{"compound": "Ag3Pd3CaSr2Ba3", "space_group": "C2, #5", "method": "DFT-r2SCAN", "compression modulus [GPa]": 33}
{"compound": "Hf2ZrNi3Ga3 intermetallic", "space_group": "Amm2, #38", "method": "PET-OMat-S (machine-learned potential)", "ΔHf [eV atom⁻¹]": -0.6}
{"compound": "VH4O2Cl2", "space_group": "C2/m", "method": "MS-B86bl", "remark": "not the ground state; doubtful: it relaxed to a cell whose proportions differ from the given one's by over 8%", "maximum atom-resolved spin moment [μB]": 2.681}
{"compound": "HfNb2Ga2 intermetallic", "space_group": "P4/mbm, #127", "method": "DFT-PBEsol", "compression modulus [GPa]": 164}
{"compound": "Be3Ba3AsP2H3", "space_group": "R3, #146", "method": "SevenNet-l3i5 (machine-learned potential)", "Hill shear modulus [GPa]": 29.39, "VRH Young's modulus [GPa]": 76.52, "maximum zone-centre vibrational frequency of the computational cell [cm⁻¹]": 1494, "ΔE_mix vs. P3m1 BaBePH and P3m1 BaBeAsH [meV/atom]": -1.424, "Poisson's ratio (Voigt–Reuss–Hill average)": 0.302, "polycrystalline longitudinal sound velocity [km/s]": 4.848}
{"compound": "TaNb3Zn12 intermetallic", "space_group": "P-6m2, #187", "method": "SevenNet-l3i5 (machine-learned potential)", "remark": "doubtful: the cell and its end members may not have kept one structure", "ΔE_mix vs. P-6m2 TaZn3 and P-6m2 NbZn3 [meV/atom]": -1.082}
{"compound": "MgZr3Ti2 intermetallic", "space_group": "P4/mmm, #123", "method": "EAM (force field)", "lowest zone-center optical phonon frequency (negative if imaginary) [cm⁻¹]": 70.28}
{"compound": "Pb3SnS4", "space_group": "Pm", "system": "Cu substituting for Sn, 1 in 4", "method": "SevenNet-0 (machine-learned potential)", "remark": "doubtful: it includes the strain energy of another functional's geometry", "substitutional energy [eV]": 0.6}